DFT results

| Compound | Symmetry | Method | Calculated band gap E<sub>g</sub> [eV] |
|---|---|---|---|
| Sc<sub>4</sub>Ti<sub>3</sub>O<sub>12</sub> | P-1 | HSE06 hybrid DFT | 4.5 |
| iridium trioxide (IrO<sub>3</sub>) | P6<sub>3</sub>22 | r2SCAN meta-GGA | 0.0 |